First-principles data

r²SCAN predicts that tetragonal Ca2TiGeO6 (space group P4/mmm) has an electron effective mass m* of 1.80 m0.
r²SCAN+U predicts that rhombohedral Li4Mn3FeO8 (space group R-3m) has an electron effective mass m* of 3.40 m0.
r²SCAN+U predicts that monoclinic CaV3(P2O7)2 (space group P21/c) has an electron effective mass m* of 0.56 m0.
r²SCAN+rVV10 predicts that orthorhombic LiI·H2O (space group Pmma) has an electron effective mass m* of 0.47 m0.
r²SCAN+U gives trigonal HgInUBr6 (space group P-31c) an electron effective mass m* of 16.00 m0.
r²SCAN gives monoclinic Cs2Ni2PaS4 (space group C2/m) an electron effective mass m* of 2.60 m0.
r²SCAN+rVV10 gives monoclinic TlAsBr3 (space group C2/m) an electron effective mass m* of 0.94 m0.
HSE06 predicts that monoclinic NiTi2S4 (space group C2/m) has an electron effective mass m* of 0.87 m0.
r²SCAN gives orthorhombic Ba2PtF6 (space group Cmce) an electron effective mass m* of 16.00 m0.
r²SCAN+U predicts that monoclinic NaVMo2O8 (space group C2/m) has an electron effective mass m* of 5.30 m0.
r²SCAN predicts that Ba2Nb2O7 (space group Cmc21) has an electron effective mass m* of 1.70 m0.
r²SCAN+rVV10 predicts that tetragonal Fr2SeBr4 (space group I4/mmm) has an electron effective mass m* of 0.78 m0.
r²SCAN gives chalcopyrite magnesium germanium diarsenide an electron effective mass m* of 0.12 m0.
r²SCAN+rVV10 predicts that orthorhombic BaGeSe2 (space group Pmc21) has an electron effective mass m* of 0.45 m0.
r²SCAN predicts that SrSnSiO5 (space group C2/c) has an electron effective mass m* of 0.44 m0.
r²SCAN+rVV10 predicts that CsNaPtAs2 (space group Cmcm) has an electron effective mass m* of 0.96 m0.
r²SCAN+rVV10 predicts that orthorhombic RbCaAlTe3 (space group Cmcm) has an electron effective mass m* of 0.35 m0.
r²SCAN gives monoclinic ZnGa2Se2S2 (space group C2) an electron effective mass m* of 0.22 m0.
r²SCAN+U+rVV10 gives CuMnCl6 (space group C2/m) an electron effective mass m* of 4.40 m0.
r²SCAN+U predicts that RbTl2V3F12 (space group R-3m) has an electron effective mass m* of 8.70 m0.
r²SCAN+U+rVV10 gives tetragonal manganese(II) molybdate (MnMoO4) (space group I-4) an electron effective mass m* of 3.80 m0.
r²SCAN gives tetragonal BaCaPa2O7 (space group I-4m2) an electron effective mass m* of 24.00 m0.
r²SCAN predicts that RbAsF6 (space group R-3) has an electron effective mass m* of 0.91 m0.
r²SCAN predicts that orthorhombic NaCaAs (space group Pnma) has an electron effective mass m* of 0.26 m0.
r²SCAN+U gives Nd2AlVO6 (space group P21/c) an electron effective mass m* of 3.60 m0.
r²SCAN+rVV10 predicts that meridianiite (MgSO4·11H2O) has an electron effective mass m* of 0.56 m0.
r²SCAN+U+rVV10 gives trigonal TlNiRhCl6 (space group P312) an electron effective mass m* of 2.30 m0.
r²SCAN+U+rVV10 predicts that Co2ClF3 (space group C2/m) has an electron effective mass m* of 42.00 m0.
r²SCAN predicts that trigonal TlPt2Se3 (space group P-3m1) has an electron effective mass m* of 0.39 m0.
r²SCAN+rVV10 predicts that monoclinic Ba3La2UAs6 (space group C2/m) has an electron effective mass m* of 21.00 m0.
r²SCAN+U gives monoclinic CdMnV2O7 (space group C2) an electron effective mass m* of 3.30 m0.
r²SCAN gives orthorhombic Ba6Mg7F26 (space group Immm) an electron effective mass m* of 0.53 m0.